Simulation summary

CaRhPtSi$_{2}$ in I$\bar{4}$m2 by SevenNet-l3i5 (machine-learned potential) => K$_{0}$ 121 GPa
In$_{2}$Cu$_{2}$BiSb in P$\bar{4}$m2 by PBEsol (remark: doubtful: the k-mesh, or the interpolation on it, may be too coarse) => D(E) averaged from about 0.2 eV below to about 0.2 eV above E$_{F}$ 0.507 states/eV per atom
C10H7P3 in P-1 by LDA (remark: doubtful) => direction-averaged hole mass m$_{h}$ (harmonic mean) 2.829 m_e
LiGaS$_{2}$ in I$\bar{4}$2d by LDA => K$_{0}$ 50 GPa